Calculated properties

We ran r2SCAN+rVV10 on La8Ge3Te4S [R-3m] and found that its nearest-neighbour La–Ge distance is 3.05 Å, its nearest-neighbour La–S distance is 3.07 Å and its nearest-neighbour La–Te distance is 3.27 Å.